an O vacancy with added H near the interface of amorphous SiO2 on monolayer MoS2, 1.8 Å into the amorphous SiO2 from interface 1
functional: HISS
remark: one site in one model; one charge is only metastable; the passivant doesn't stay bonded at the defect; includes a wider rearrangement of the stack; an unsure charge correction; the same calculation in HSE06 missed its lab check
transition level above valence band of monolayer MoS2 (+3/+1): -0.76 eV